DFT results

Formula  Symmetry  Theory  G [GPa]  E [GPa]
hexagonal calcium iron boride (CaFe₃B₂)  P6/mmm, #191  r²SCAN  97  236
monoclinic scandium vanadium carbide (Sc₃V₁₅C₁₃)  P2/m, #10  r²SCAN  132  328
Al5SbAs4  I-4  r²SCAN+rVV10  42  105
Mg2Hg2OF6  Fd-3m  r²SCAN  39  105
trigonal Cs₃RbSc₁₂Hf₈N₂₄  P3̄m1, #164  r²SCAN  105  260
filled skutterudite Co₄SnSb₁₂  -  r²SCAN  53  134
tetragonal CuMg₈Zn₆AlSe₁₆  I4̄2m, #121  r²SCAN  22  58
tetragonal tungsten nickel germanide (W₃Ni₁₂Ge)  P4/mmm, #123  r²SCAN  104  274
tetragonal intermetallic NiPt₃Be₂  P4/mmm, #123  r²SCAN  92  243
LiAl7As6Se2  Pmc21  r²SCAN+rVV10  33  85
Zn2SbBr2  P21  r²SCAN  18  44
Th2Ru2In  P4/mbm  PBEsol  24  67